First-principles data

formula & symmetry & theory & result \\
\hline
Sr2Ru2GeSi & P4mm & r²SCAN & Ru 4d PDOS per atom integrated over occupied states 7.7; band center ε_4d − E$_F$ of occupied Ru states -2.27 eV; Ge 4s PDOS per atom integrated over occupied states 1.5; band center ε_4s − E$_F$ of occupied Ge states -9.00 eV; Ge 4p PDOS per atom integrated over occupied states 3.2; band center ε_4p − E$_F$ of occupied Ge states -3.01 eV \\
Bi$_2$BaSb & P4/mmm & r²SCAN+rVV10 & Sb 5s PDOS per atom integrated over occupied states 1.9; band center ε_5s − E$_F$ of occupied Sb states -8.81 eV; Sb 5p PDOS per atom integrated over occupied states 3.6; band center ε_5p − E$_F$ of occupied Sb states -2.21 eV \\